Simulation summary

amorphous InGaZnO4 generated with a cooling rate of 3 K/ps, O atom (bonded to 2 In, 1 Ga and 1 Zn; 3.87 Å from the defect) at an O vacancy holding one H (charge -1; as H on metal; the missing O was bonded to 1 In, 1 Ga and 2 Zn; nearest metals Zn at 1.6 Å, Zn at 1.9 Å, Ga at 2.2 Å, In at 2.6 Å and Ga at 3.0 Å); r²SCAN (remark: such values missed their lab check; a learned potential made the glass; metals trap two of the electrons, and in HSE06 such forms are almost never as stable as charge +1); ¹⁷O QCC (C_Q) -2.46 MHz; quadrupole asymmetry parameter η 0.14
alpha-quartz SiO2 in P3_221, trigonal, H_i–Vac_O center, q = 0, S = 1/2, approximately C1 symmetry; HSE06 (remark: this charge is never the stable one); total spin population on the H atoms 0.00 electrons; total spin population on the O atoms 0.36 electrons; total spin population on the Si atoms 0.64 electrons
the gas-phase ion-pair formation e⁻ + InH2Et → InHEt⁺ + H⁻ + e⁻; CCSD(T)//ωB97X-D3(BJ) (remark: not checked against measurements); thermodynamic threshold (T = 0 K) 8.43 eV
NH2- and NH-covered beta-phase Si3N4(0001) (6.0 and 6.0 per nm², respectively), O atom (in C4H8O; bonded to C, and to Si of the surface) of reacted butanal (turned into C4H10NO (with NH2 from the slab, on Si)), surface concentration Γ = 0.67 nm⁻²; r2SCAN ΔSCF on r2SCAN+rVV10 geometries (remark: its lab check passed, but had no case like this; other products may be lower); O 1s XPS binding energy referred to the vacuum level of the surface before adsorption and calibrated to a single measured peak 535.82 eV